Calculated properties

## gamma-Co$_{2}$SiO$_{4}$, element: Co
r²SCAN+U+V (U and V by linear response) results
largest moment of an atom by r2SCAN+U+V: 2.65 μB

## triclinic cobalt manganese fluoride (CoMnF$_{6}$) (P$\bar{1}$, no. 2), element: Co
r²SCAN+U+V (U and V by linear response) results
largest moment of an atom by r2SCAN+U+V: 3.30 μB